At the r2SCAN level, the (111) surface of L21 Ni2TiGa (outermost layer half a plane of Ni, subsurface Ti and, on the other side, outermost layer half a plane of Ni, subsurface Ga) shows a mean surface energy of 2.22 J/m² and a mean tensile surface stress averaged over directions of 1.9 N/m.